Task: estimate the rev-vdW-DF2 result for the Al3Ti(110) surface reaction Al(CH3)2Cl* → Al(CH3)2* + Cl* (Al-terminated slab, 17.1 at./nm² of preadsorbed Al) (supercell area of 1.4 nm²) (remark: this method missed its lab check on clean surfaces' barriers).
Answer: activation barrier from the adsorbed reactant 0.38 eV and energy of the transition state relative to the gas-phase reactant -0.55 eV

Q: What does RPBE//rev-vdW-DF2 give for SiH3N(CH3)2* → SiH2N(CH3)2* + H* on the Ni-terminated (100) surface of δ-Ni2Si (b < a < c setting) with 2.9 CH2CHCH2/nm² preadsorbed (supercell area of 1.05 nm²) (remark: the layer rearranges into a higher form than its reference, and a lower one may exist; it may split as it lands)?
A: The activation barrier from the adsorbed reactant is 0.10 eV.

Task: estimate the RPBE//rev-vdW-DF2 result for CHOH(ads) → CH(ads) + OH(ads) on HfSi(210) (Si termination, cell axes b < c < a).
Answer: activation barrier from the adsorbed reactant 0.18 eV

Q: What does RPBE//rev-vdW-DF2 give for the reaction Al(CH3)2Cl* → Al(CH3)Cl* + CH3* on Al/Sc-terminated Al3Sc(111) precovered with 2.5 Me-amd per nm² (2.03 nm² cell, Me-amd: N,N'-dimethylacetamidinate) (remark: the layer rearranges into a higher form than its reference, and a lower one may exist; the reactant is unbound in this method, so this means little)?
A: The activation barrier from the adsorbed reactant is 1.02 eV.

Q: What does optB88-vdW//rev-vdW-DF2 give for Al(N(CH3)2)(Cp)* decomposition to Al(Cp)* and N(CH3)2* on RuAl(110) (Al/Ru-terminated) (remark: the same calculation in rev-vdW-DF2 missed its lab check; an adsorbate's ring lies on the surface, and has nearly left its metal; the saddle has no imaginary mode on a rigid slab; a much lower path may exist)?
A: The activation barrier from the adsorbed reactant is 1.11 eV.

Task: estimate the optB88-vdW//rev-vdW-DF2 result for CH4* decomposition into CH3* and H* on iridium (211) precovered with 8.2 CH3 nm⁻² (supercell area of 1.09 nm²) (remark: the same calculation in rev-vdW-DF2 missed its lab check on clean surfaces' barriers; the barrier may be too high, as the path starts above the reactants' lowest state).
Answer: activation barrier from the adsorbed reactant 1.45 eV, reverse activation barrier from the separately adsorbed products 0.59 eV, energy of the transition state relative to the gas-phase reactant 1.26 eV and energy of the transition state less that on the clean surface, both relative to the gas 1.18 eV

Task: estimate the r2SCAN+rVV10//rev-vdW-DF2 result for the elementary step SiH2I2* → I* + SiH2I* on an Si-terminated MnP-type RhSi(011) slab (lattice setting b < a < c) carrying 12.6 preadsorbed Si per nm² (supercell area of 1.58 nm²) (remark: the same calculation in rev-vdW-DF2 missed its lab check on clean surfaces' barriers; the search may have missed a lower arrangement of the layer).
Answer: activation barrier from the adsorbed reactant 0.27 eV, reverse activation barrier from the separately adsorbed products 1.44 eV and energy of the transition state relative to the gas-phase reactant -0.39 eV

Q: What does r2SCAN+rVV10//rev-vdW-DF2 give for the reaction Hf(NH3)Cl3* → Hf(NH2)Cl3* + H* on Hf/N-terminated HfN(100) (remark: the same calculation in rev-vdW-DF2 missed its lab check; the barrier may be too low, as DFT didn't follow the whole path)?
A: The activation barrier from the adsorbed reactant is 0.23 eV.